Computed values

rev-vdW-DF2 gives SiH3N(CH3)2 on Si-terminated NbSi2(10-12) with a preadsorbed CH3O density of 3.9 × 10¹⁴ cm⁻² (1.53 nm² of surface per periodic cell) (remark: an adsorbed state may be short-lived) a nearest surface Si distance from adsorbate N of 1.99 Å, a nearest surface Nb distance from adsorbate Si of 2.60 Å, a shortest bond from adsorbate Si to surface Si of 2.75 Å, a nearest surface Nb distance from adsorbate H of 1.87 Å, an adsorbate C–N bond length of 1.48 Å and an adsorbate N–Si bond length of 1.90 Å. rev-vdW-DF2 predicts that N(CH3)2 adsorbed on Co/Si-terminated CoSi2(110) has a nearest surface Si distance from adsorbate N of 1.97 Å, a longest C-H bond length in the adsorbate of 1.10 Å and an adsorbate C–N bond length of 1.48 Å.